DFT results

At the HSE06 on r2SCAN geometries level, a Zn atom (bonded to 4 O; 3.19 Å from the defect) at interstitial H (charge -1; as H on metal; nearest metals In at 1.8 Å, In at 2.8 Å, Ga at 3.0 Å, Zn at 3.2 Å and In at 3.3 Å) in a-InGaZnO4 at a low density of 5.24 g/cm³ (remark: such values missed their lab check; a learned potential made the glass; usually not the lowest form at this charge; includes a lasting rearrangement of the glass) shows a quadrupole coupling C_Q of ⁶⁷Zn of 31.4 MHz.